First-principles data

## AlCu4 (P2_13), under biaxial strain of +2% in the (001) plane
LAK results
remark: doubtful
density of states within about 0.4 eV of the Fermi energy: 0.270 states/eV per atom

## Mn3Pd5 (P4/mmm), ferromagnetic
r²SCAN results
theoretical VBM–CBM gap: 0.00 eV

## Mn2HgS2Te (Imm2)
vdW-DF results
remark: not the ground state; doubtful: it includes the strain energy of another functional's geometry
E_form: -0.43 eV/atom

## HfN4Ti2V (R3m), under biaxial strain of -3% in the (0001) plane
r²SCAN results
density of states within about 0.2 eV of the Fermi energy: 0.474 states/eV per atom
energy relative to the unstrained structure: 30.93 meV atom⁻¹
mean in-plane stress (negative in compression): -17.22 GPa

## Si5Ge3C2 (Cm), at 9 GPa
r²SCAN results
unit-cell parameter a: 11.77 Å
b: 3.476 Å
unit-cell parameter c: 8.668 Å
density ρ: 4.132 g/cm^3
average nearest-neighbour interatomic distance: 1.998 Å
min. Si–1NN distance: 1.879 Å

## C2H6Cl2SSe (P2_1)
SevenNet-l3i5+D3(BJ) (machine-learned potential) results
remark: doubtful: it relaxed to a cell whose proportions differ from the given one's by over 8%
E_form: -0.28 eV/atom

## Cd2In2O5 (R3m)
MACE-MPA-0 (machine-learned potential) results
atomic volume: 15.3 Å3/atom

## InO (P4_12_12)
HSE results
theoretical minimum vertical band gap: 3.658 eV
median of the energy distribution of optical transitions: 6.423 eV